First-principles data

tetragonal TaTiSi in I4/mmm / r²SCAN / a-axis lattice constant: 3.610 angstrom / cell parameter along the c axis: 14.31 angstrom / density: 9.146 g/cm^3 / mean nearest-neighbour distance: 2.608 angstrom / mean interatomic distance between titanium and its 8 nearest neighbouring atoms: 2.592 angstrom
trigonal Ga<sub>5</sub>Al<sub>3</sub>TeSe<sub>7</sub> in P3m1, ε<sub>biax</sub> = -1.5% in the (0001) plane / rVV10 / E<sub>strained</sub> − E<sub>unstrained</sub>: 3.865 meV atom⁻¹ / mean in-plane stress σ<sub>∥</sub> (positive = tensile): -1.606 GPa
tetragonal BaCuZnGa<sub>2</sub> in I-4m2 / DFT-LDA / volume per atom: 19.9 Å3/atom
tetragonal Ga<sub>5</sub>P<sub>2</sub>As<sub>3</sub> in I-4m2 / vdW-DF2 / volume per atom: 24.4 Å3/atom
trigonal HfZrSe<sub>2</sub>Te<sub>2</sub> in P-3m1, ε<sub>biax</sub> = +1% in the (0001) plane / optB88-vdW / computed energy gap: 0.00 eV
trigonal KTlS in P3m1 / PBEsol+D3(BJ) / lowest q = 0 optical phonon frequency ν<sub>opt</sub> (minus sign if imaginary): 98.84 cm-1
rhombohedral LiN<sub>3</sub> in R-3m / PET-OMAD-S (machine-learned potential) / E<sub>form</sub>: -0.26 eV atom⁻¹; vs measured: LiN3 (C2/m): formation enthalpy 10.8 kJ/mol (298 K)
monoclinic Ac<sub>2</sub>YTl<sub>3</sub>Te<sub>6</sub> in C2/m, ε<sub>biax</sub> = +1% in the (010) plane / HSE / volume per atom: 39.3 Å3/atom
tetragonal Ca<sub>2</sub>HgNAs in P4/mmm / TM / volume per atom: 20.3 Å3/atom
orthorhombic RbNaMgZnAs<sub>2</sub> in Pmm2 / PET-OMAD-S (machine-learned potential) / volume per atom: 25.2 Å3/atom
tetragonal RuSn<sub>2</sub> in I4/mcm, ε<sub>biax</sub> = -0.8% in the (100) plane / GGA-PBEsol (remark: without LO-TO splitting) / maximum zone-center phonon frequency (no LO-TO splitting): 242 cm-1
monoclinic Zr<sub>2</sub>VCN<sub>2</sub> in Cm / GGA-PBEsol / volume per atom: 11.2 Å3/atom
ScAlBi2O6 in Cm / rev-vdW-DF2 / electron effective mass m*: 0.92 mₑ
tetragonal CsNaPdH<sub>2</sub> in I4mm, ε<sub>biax</sub> = +1.5% in the (001) plane / r²SCAN (remark: doubtful) / ε<sub>∞</sub> (isotropic average): 6.308 / mean long-wavelength refractive index: 2.511
trigonal LuZr<sub>3</sub>In<sub>2</sub> in P-3m1 / GGA-PBEsol / E<sub>form</sub>: -0.28 eV atom⁻¹
orthorhombic YAl<sub>2</sub>N<sub>3</sub> in Cmc2<sub>1</sub> / GGA-PBEsol / lowest q = 0 optical phonon frequency ν<sub>opt</sub> (minus sign if imaginary): 146.3 cm-1 / average lattice thermal conductivity at 300 K: 16.95 W m-1 K-1 / average lattice thermal conductivity of the isotopically pure crystal at 300 K: 16.96 W m-1 K-1
tetragonal CaFe<sub>2</sub>Si<sub>2</sub> in I4/mmm, under uniaxial strain of +2% in the [100] direction, other dimensions fixed / HSE (remark: doubtful; without LO-TO splitting) / maximum zone-center phonon frequency (no LO-TO splitting): 362 cm-1
tetragonal Ba<sub>3</sub>Li<sub>2</sub>Zn in P4/mmm / r²SCAN+D4 / average DOS within approximately ±0.2 eV of the Fermi level: 1.096 states/eV per atom
monoclinic Ba<sub>2</sub>CN<sub>2</sub>Br<sub>2</sub> in C2/m, ε<sub>biax</sub> = -1.5% in the (001) plane / GGA-PBEsol / volume per atom: 25.6 Å3/atom
Mg2HgSn in Fm-3m / BLYP / volume per atom: 23.8 Å3/atom
tetragonal NiAg<sub>8</sub> in I4/mmm / MACE-MPA-0 (machine-learned potential) (remark: without LO-TO splitting) / maximum zone-center phonon frequency (no LO-TO splitting): 148 cm-1
ZnAlCl4 in P-1 / optB88-vdW / electron effective mass m*: 0.70 mₑ
rhombohedral Ga<sub>4</sub>BAs<sub>5</sub> in R3m / HISS / computed minimum direct band gap: 0.936 eV
CaMnF6 in R-3m, on the lattice of SrMnF6 / GGA-PBEsol / lowest q = 0 optical phonon frequency ν<sub>opt</sub> (minus sign if imaginary): -103.6 cm-1
monoclinic Na<sub>6</sub>AsPS<sub>8</sub> in Pm / r²SCAN / mean interatomic distance between arsenic and its 4 nearest neighbouring atoms: 2.171 angstrom / mean interatomic distance between phosphorus and its 4 nearest neighbouring atoms: 2.050 angstrom
YSH in P63/mmc, +2% biaxial strain in the (11-20) plane, other dimensions held / r²SCAN (remark: without LO-TO splitting) / maximum zone-center phonon frequency (no LO-TO splitting): 1167 cm-1
orthorhombic La<sub>4</sub>CuIn<sub>3</sub> in Pmm2, under uniaxial strain of +1% in the [010] direction, other dimensions fixed / HISS+SOC / average DOS within approximately ±0.2 eV of the Fermi level: 0.674 states/eV per atom
cubic NbRh<sub>3</sub> in Pm-3m, ε<sub>biax</sub> = -1% in the (111) plane / GGA-PBEsol / average DOS within approximately ±0.2 eV of the Fermi level: 0.538 states/eV per atom / average v<sub>F</sub>: 5.416 10⁵ m/s / E<sub>strained</sub> − E<sub>unstrained</sub>: 5.659 meV atom⁻¹ / mean in-plane stress σ<sub>∥</sub> (positive = tensile): -6.553 GPa
Sr2CaAu3Si6 in C2/m / vdW-DF3-opt2 / volume per atom: 21.1 Å3/atom
monoclinic MgBi<sub>2</sub>O<sub>4</sub> in C2/m / AFQMC / cohesive energy per atom: 4.269 eV atom⁻¹
monoclinic SrCaI<sub>4</sub> in P2/m, ε<sub>biax</sub> = -1% in the (100) plane / r²SCAN+D3(BJ) / E<sub>strained</sub> − E<sub>unstrained</sub>: 0.855 meV atom⁻¹ / mean in-plane stress σ<sub>∥</sub> (positive = tensile): -0.322 GPa
hexagonal Li<sub>2</sub>Sr<sub>2</sub>PSb in P-6m2 / HSE / computed energy gap: 1.58 eV